Computed values

Sc2Pt10SbAs (space group I4/mmm) by DFT (PBEsol) → shear sound speed (polycrystalline) 2.126 km s⁻¹, Debye temperature (elastic) 279.2 K
ordered Hf₄.₅Ti₁.₅Ga₂N (space group I4mm, No. 107) by PET-OMAD-S (machine-learned potential) → shear sound speed (polycrystalline) 2.044 km s⁻¹, Debye temperature (elastic) 265.9 K
Ti₆AlGaC (space group F4̄3m, No. 216) by SevenNet-l3i5 (machine-learned potential) → shear sound speed (polycrystalline) 2.511 km s⁻¹, Debye temperature (elastic) 338.2 K
ordered AlSb₀.₂₅P₀.₇₅ (space group P4̄3m, No. 215) by hybrid DFT (HSE06) → shear sound speed (polycrystalline) 3.901 km s⁻¹, Debye temperature (elastic) 457.6 K